DFT results

Crystal	Symmetry	Functional	Elastic stiffness C11 [GPa]	Elastic stiffness C12 [GPa]	Elastic stiffness C13 [GPa]	Elastic stiffness C22 [GPa]	Elastic stiffness C23 [GPa]	Elastic stiffness C33 [GPa]
SrCaZnSi3	Fmmm	r²SCAN	160	23.2	48.7	91.2	27.0	162